DFT results

r²SCAN predicts that Zn3S2Cl2 (Pm) has a density of 3.53 g/cc and a crystal binding energy relative to isolated atoms of 2.95 eV/atom. r²SCAN gives Pb2Pd (P-3m1) a density of 11.35 g/cc, a signed distance to the hull of all other phases (positive above) of 66 meV per atom, a crystal binding energy relative to isolated atoms of 3.40 eV/atom and a DOS at EF of 0.44 per eV per atom. r²SCAN predicts that GaPt5 (P6_3/mcm) has a density of 19.09 g/cc, a crystal binding energy relative to isolated atoms of 5.43 eV/atom and a DOS at EF of 0.959 per eV per atom. r²SCAN gives Th2O2Te (I4/mmm) a density of 9.96 g/cc, a crystal binding energy relative to isolated atoms of 6.86 eV/atom and a DOS at EF of 0.60 per eV per atom. Experiment gives Pr4O4Se3 (phase not stated) a density of 6.42 g/cm³ (directly measured density). HSE predicts that Pr4O4Se3 (Amm2) has a density of 6.35 g/cc and a signed distance to the hull of all other phases (positive above) of -21 meV per atom. Experiment gives CuH (P63mc) a density of 6.38 g/cm³ (wurtzite (B4)). r²SCAN predicts that wurtzite copper hydride has a density of 6.81 g/cc, a signed distance to the hull of all other phases (positive above) of 116 meV per atom and a crystal binding energy relative to isolated atoms of 3.00 eV/atom. r²SCAN gives AuBe (Pm-3m) a density of 13.38 g/cc, a signed distance to the hull of all other phases (positive above) of 33 meV per atom, a crystal binding energy relative to isolated atoms of 3.71 eV/atom and a DOS at EF of 0.22 per eV per atom. r²SCAN predicts that BiPd2Sc (Fm-3m) has a density of 10.30 g/cc, a signed distance to the hull of all other phases (positive above) of 113 meV per atom, a crystal binding energy relative to isolated atoms of 4.31 eV/atom and a DOS at EF of 0.32 per eV per atom. Experimentally, ZnAl2Se4 (I-4) has a density of 4.37 g/cm³ (chalcopyrite type). vdW-DF-cx gives defect chalcopyrite zinc aluminum selenide a density of 4.37 g/cc. Experiment gives Cu2PbSiS4 (α, trigonal) a density of 5.0664 g/cm³ (calculated from X-ray cell). r2SCAN+rVV10 predicts that Cu2PbSiS4 (Pc) (ISPIN = 1) has a density of 5.05 g/cc and a crystal binding energy relative to isolated atoms of 4.07 eV/atom. r2SCAN+rVV10 gives InLu3Te5 (P2_1/m) a density of 7.26 g/cc, a signed distance to the hull of all other phases (positive above) of 34 meV per atom and a crystal binding energy relative to isolated atoms of 4.52 eV/atom. r2SCAN+rVV10 predicts that Pd7K2Sb2 (P321) has a density of 6.19 g/cc, a signed distance to the hull of all other phases (positive above) of 81 meV per atom, a crystal binding energy relative to isolated atoms of 3.79 eV/atom and a DOS at EF of 0.46 per eV per atom.